{"compound": "α-cristobalite SiO2(101) with single silanols (one OH per surface Si) at 4.9 per nm²", "system": "reaction O-WCl4* + NH3 → O-WCl3(NH2)* + HCl (co-reactant's ligand exchange; following O-H* + WCl5 → O-WCl4* + HCl; the grafted W is bonded to one O and one OH of the surface), 1.63 nm² cell", "method": "RPBE//r²SCAN+rVV10", "remark": "r2SCAN+rVV10 missed its lab check on barriers; a lower path may exist; the saddle may be that of another motion", "activation energy from the adsorbed state [eV]": 1.17, "transition state energy with respect to the isolated reactants [eV]": -0.19, "E_b,rev referenced to the adsorbed products [eV]": 0.26, "ΔE‡_overall, largest rise from any state to a subsequent one, desorption step included [eV]": 1.17}
{"compound": "Si(111), with one OH on each top Si atom", "system": "reaction O-H* + SiH3(NiPr2) → O-SiH3* + HNiPr2 (first ligand exchange), 1.15 nm² cell", "method": "r²SCAN+rVV10", "remark": "this method missed its lab check on barriers", "activation energy from the adsorbed state [eV]": 0.37, "E_TS relative to the separated reactants [eV]": -0.23, "reverse activation barrier E_a,r with respect to the adsorbed products [eV]": 0.86, "effective activation barrier E_eff (maximum height of any state above any preceding state, desorption included) [eV]": 0.37}